Simulation summary

Formula & Symmetry & Functional & Result \\
\hline
Ca$_{3}$Ga$_{3}$Sn$_{2}$O$_{12}$ & Ia$\bar{3}$d & r²SCAN & net spin moment (with spin-orbit coupling) 1.00 μB per formula unit \\
CaVMnP2 & I-4m2 & r²SCAN & quadrupole coupling size (V) 2.04 MHz; highest NQR line (V) 0.438 MHz; field gradient Vzz (Mn) 4.67 ×10²¹ V/m²; field gradient's asymmetry (Mn) 0.00; quadrupole coupling size (Mn) 37.2 MHz; highest NQR line (Mn) 11.2 MHz \\
Y$_{6}$Cu$_{2}$Zn & Immm & r²SCAN & nearest neighbours (Cu–Cu) 2.38 Å; nearest neighbours (Y–Cu) 2.79 Å; nearest neighbours (Y–Zn) 3.04 Å \\
Ce(CO$_{3}$)$_{2}$ & I$\bar{4}$2d & r²SCAN & formation energy -2.2 eV per atom \\
ordered InSe$_{0.75}$S$_{0.25}$ & Pmn2$_{1}$ & r²SCAN+rVV10 & mean Bader charge (In) 0.90 e; mean Bader charge (Se) -0.88 e; mean Bader charge (S) -0.98 e \\
YNiIrGe$_{2}$ & I$\bar{4}$m2 & r²SCAN & electrons per atom (filled shells, Y 4d) 2.1; band centre from the Fermi level (filled shells, Y 4d) -2.92 eV; electrons per atom (filled shells, Ni 3d) 8.8; band centre from the Fermi level (filled shells, Ni 3d) -2.39 eV; electrons per atom (filled shells, Ir 5d) 8.1; band centre from the Fermi level (filled shells, Ir 5d) -3.41 eV \\
K$_{3}$RhF$_{6}$ & C2/m & r²SCAN & energy above hull 18 meV/atom; cohesive energy 3.95 eV/atom; density 3.32 g/cm³ \\
La$_{2}$ScAg$_{3}$ & P4/mmm & r²SCAN & volume 25 Å³ per atom \\
EuC$_{10}$ & Im$\bar{3}$ & r²SCAN & magnetisation 0.75 T; spin polarisation at Fermi level 33 % \\
Cs2LiZrBr6 & R-3m & r²SCAN+rVV10 & formation energy -1.8 eV per atom \\
C$_{8}$H$_{8}$N$_{2}$O$_{4}$S$_{2}$ & P2$_{1}$/c & HSE06 & calculated least direct gap 3.98 eV; calculated band gap with spin-orbit coupling 3.95 eV \\
Fe$_{7}$Co & Pmmm & r²SCAN & elastic constant (C44) 43.6 GPa; elastic constant (C55) 118 GPa; elastic constant (C66) 107 GPa \\